Simulation summary

When Ga(010)/Y2O3(110) (bixbyite structure) is calculated with r²SCAN+rVV10 with HSE06 band edges, the electron barrier is 1.79 eV.

We ran r²SCAN on Si(111) contacted by Zr3Si2, with segregated C and found that its interface energy is 0.54 J/m².